Calculated properties

According to ωB97X-D3(BJ), the ligand-exchange pathway from CrO2Cl2 + AlH(CH3)2 to CrH(O)2Cl + Al(CH3)2Cl in the gas phase has a bond length r(Cr–Cl) (reactant 1, reacting bond) of 2.11 Å, a Mayer bond order of the reacting Cr-Cl bond in the first reactant of 1.05, a Hirshfeld atomic charge on chromium in reactant 1 of 0.70 e, a second reactant's reacting Al–H bond length of 1.59 Å, a MBO(Al–H) for the reacting bond in the second reactant of 0.94 and a charge on the aluminum centre in the second reactant by Hirshfeld partitioning of 0.55 e. At the rev-vdW-DF2 level, CH3Br on the Si-terminated (110) surface of Mo5Si3 (remark: this method missed its lab check on binding energies) shows a harmonic ΔG_ads at 200 °C, 10 Pa of 0.52 eV, a harmonic ΔG_ads at 300 °C, 10 Pa of 0.74 eV and a harmonic ΔG_ads at 400 °C, 10 Pa of 0.96 eV. According to r²SCAN, Cl on S's site in 2H-MoS2 (P63/mmc) (net spin 0 μB at charge +1 and 1 μB at charge 0) (remark: such values missed their lab check) has a Franck–Condon relaxation energy in charge state +1 after a vertical transition from charge state 0 of 0.22 eV, a Huang-Rhys parameter for charge state +1, from the relaxed geometry of charge state 0 of 7.0, an effective phonon energy at charge +1, +1/0 configuration coordinate of 32 meV, an effective phonon energy at charge 0, +1/0 configuration coordinate of 18 meV and a FWHM at 0 K of the luminescence from hole capture by a centre of charge 0 of 0.20 eV. At the PBEsol on HSE06 geometries level, Y replacing Zr neighboring Nb replacing Zr in monoclinic ZrO2 (P21/c, #14) (charge +1, spin 1/2, about C1 symmetry, nucleus: Zr with 7 O at 2.07 to 2.19 Å, 2.19 Å from the atom with the most spin) shows a CQ(⁹¹Zr) of -20.7 MHz and a net unpaired spin inside the atomic Voronoi polyhedron of -0.012 electrons. According to PBEsol ΔSCF on r2SCAN+rVV10 geometries, a C atom (bonded to H, O and 2 C) of intact adsorbed AlMe2(OiPr) on bare cubic TaN(100), distorted (coverage 0.65 per nm²) (remark: its lab check passed, but had no case like this; the thin slab distorts; the surface is metastable, as it has a lower form; the slab is probably too thin, so it may be 0.4 eV off; the hole is probably overscreened in this small cell) has a C 1s core-level binding energy (CLBE, Fermi-level reference, aligned to one measured peak) of 287.26 eV. At the scalar-relativistic PBE0 level, an isolated pair of neutral Hf and Tl atoms (lowest electronic state found, classical scattering by the repulsive part of the potential, by centre-of-mass energy) (remark: not checked against measurements) shows a cross section for momentum transfer at an energy of 100 eV of 5.82 Å², a cross section for momentum transfer at an energy of 300 eV of 3.78 Å², a cross section for momentum transfer at an energy of 1000 eV of 2.24 Å² and a cross section for momentum transfer at an energy of 3000 eV of 1.31 Å². At the r2SCAN+rVV10 level, a gain peak (mostly the antisymmetric Si-O stretch of O bonded to two Si) in the infrared difference spectrum (after less before, reacting groups only, field normal to the surface, 20 cm-1 line width) of the step O-H* + Si(nPr)(OMe)3 → O-Si(OMe)3* + C3H8 on OH-terminated amorphous SiO2 (4.1 OH nm⁻²) (1.5 nm² cell) (remark: not checked against measurements; one small patch, and a learned potential made the glass; the product may have lower forms) shows a per-cell gain in infrared absorption intensity, given as that of one equally tall line of 99 km/mol. According to HSE06 on r2SCAN geometries, an O atom (bonded to 2 In and 1 Ga; 2.59 Å from the defect) at an O vacancy holding one H (charge +1; as H on metal; the missing O was bonded to 1 In, 2 Ga and 1 Zn; nearest metals Ga at 1.9 Å, In at 2.4 Å, Zn at 2.5 Å, Ga at 2.6 Å and Ga at 3.5 Å) in amorphous mixed oxide of indium, gallium and zinc in the atomic proportions 3:2:1 (remark: such values missed their lab check; a learned potential made the glass; the sign means little, as η is near 1) has a ¹⁷O quadrupolar coupling constant C_Q of 5.56 MHz. According to r²SCAN, Al on Zn's site in MgZn7Se8 (F-43m) (an ordered alloy, on the 24g site with 4 Se neighbours at a mean 2.46 Å) has a nearest-neighbour Al–Se distance, charge state +1 of 2.40 Å and an aluminum displacement from the lattice site in the +1 charge state of 0.01 Å. At the PBEsol on HSE06 geometries level, Hf replacing Al neighboring Ge replacing Al in alpha-Al2O3 (charge +1, spin 1/2, about C3 symmetry, nucleus: Hf with 6 O at 2.03 to 2.06 Å, part of the defect, 2.78 Å from the atom with the most spin) (remark: this charge is never the stable one; the isotropic part lacks core polarization) shows a Hf-177 isotropic HFCC of -9.62 MHz and an axial part (A∥ − A_iso)/2 of the ¹⁷⁷Hf hyperfine tensor of 0.62 MHz. According to HISS + transition-state theory with a kT/h prefactor, a Si dangling bond (backed by three O) near the interface of SiO2 on Si0.75Ge0.25(001) strained to Si (3.6 Å into the amorphous SiO2 from interface 2, total charge 0, reaction: Si-H + H2S → Si-SH + H2) (remark: one path at one site in one model; the products have a lower arrangement; not checked against measurements) has a log10(k_reverse [s⁻¹]) at 125 °C, incl. ZPE of -14.1 and a log10(k_reverse [s⁻¹]) at 400 °C, incl. ZPE of -2.9. According to r2SCAN ΔSCF on r2SCAN+rVV10 geometries, a C atom (bonded to 3 H and C; one of 2 alike) of intact adsorbed acetylacetone (enol) on clean In0.5Ga0.5As(110) surface (coverage 0.69 per nm²) (remark: not checked against measurements; the alloy is an ordered stand-in) has an initial-state part of the C 1s shift (relative to C bonded to 3 H and C in gaseous Hacac, a mean over 2 such atoms) of 0.99 eV. According to r2SCAN on HSE06 geometries, Sn replacing Hf in zircon-type HfSiO4 (charge +1, spin 1/2, about C1 symmetry, nucleus: O with 1 Si at 1.66 Å and 1 Hf at 2.12 Å, with the most spin) (remark: in a test radical the isotropic part was over 25% off the all-electron value) has an isotropic part of the ¹⁷O hyperfine tensor of -76.9 MHz and an electron–nuclear dipolar coupling constant T for ¹⁷O (A∥ = A_iso + 2T) of -79.6 MHz. At the PBEsol ΔSCF on r2SCAN+rVV10 geometries level, a C atom (bonded to O, and to Ga of the surface) of intact adsorbed CO on bare GaAs(110) (coverage 0.74 per nm²) (remark: not checked against measurements; less sure, as electrons probably drifted into a level that the hole pulls down) shows a C 1s binding energy shift relative to C bonded to O in gas-phase CO of -4.38 eV. According to HSE06-D3(BJ)//r2SCAN+rVV10, the ligand transfer O* + SOCl2 → O-SOCl* + Cl*, which hands Cl to a top Sc atom (originally bonded to 5 O) on bare bixbyite Sc2O3(111) surface (1.67 nm² cell) (remark: not checked against measurements; the ligand ends on another atom) has an energy barrier from the adsorbed state of 0.56 eV, an ETS − E_separated reactants of -0.54 eV and a reverse activation energy of 2.85 eV. According to r2SCAN-D4//ωB97X-D3(BJ), the gas-phase ligand exchange ScCp2Cl + Zn(C2H5)2 → Sc(C2H5)Cp2 + Zn(C2H5)Cl (remark: not checked against measurements) has a ΔH_rxn at 298 K of 56.2 kJ mol⁻¹.